Computed values

formula	symmetry	functional	result
Sc4NiZnGa2	R-3m	DFT-r2SCAN	formation energy per atom -0.56 eV atom⁻¹
YScMgAl	F-43m, No. 216	DFT-r2SCAN	interband imaginary permittivity ε″ at 3 eV 12; interband imaginary permittivity ε″ at 5 eV 7.6
LaCoBN	P4/nmm, No. 129	DFT-r2SCAN	theoretical band gap 0.00 eV
La2TlGe2	P4/mbm, No. 127	DFT-r2SCAN	unscreened Drude ħω_p 3.37 eV; lowest principal unscreened plasma frequency 2.71 eV; lowest bulk plasmon energy 12.39 eV; αs (opaque sample) 45 %; luminous transmittance T_lum for a 10 nm thin film 23 %; width of the hyperbolic frequency range 0.06 eV